DFT results

Sr3Au2Zn2P4 (P-3m1) / r2SCAN+rVV10 / width of the hyperbolic range of photon energy 0.00 eV / chroma C* 3 / lightness L* 69 / redness a* -1 / yellowness b* -2 / share of sunlight that a flat surface absorbs 66 %
TlTaF6 (R-3) / HSE06 / volume 18.4 Å³/atom
BaAl2TeI6 (P-1) / r2SCAN+rVV10 / magnetic moment 0.00 μB/atom
ThRh2Si2 (I4/mmm) / rev-vdW-DF2 / density 9.62 g/cm³ / energy above competing phases -57 meV/atom / states at Fermi level 0.57 per eV per atom